DFT results

formula	symmetry	case	theory	surface energy [J/m2]
Zr6C2O	Pnnm	(110) surface	DFT-r2SCAN	2.01
Ca3WO6	P21/c	(111) surface	DFT-r2SCAN	1.20